{"formula": "(110)-oriented β-Co surface", "case": "thickness t = 8.6 Å", "lab value": "Co (fcc, Fm-3m): work function = 5 eV", "xc": "DFT (PBE)", "workfunction [eV]": 4.5}
{"formula": "Pb3S2Se", "sg": "I4/mmm", "xc": "PET-OMAD-S (machine-learned potential)", "volume per atom [Å^3/atom]": 27}